Computed values

substitutional Zn on Ti sites at the (131) twin boundary of C54-TiSi2, one solute per 0.73 nm² of boundary, lattice parameters ordered a < b < c by PBEsol (remark: not checked against measurements) -> min E_seg vs. substitutional solute in bulk TiSi2 (E_seg < 0: segregation favored) -0.67 eV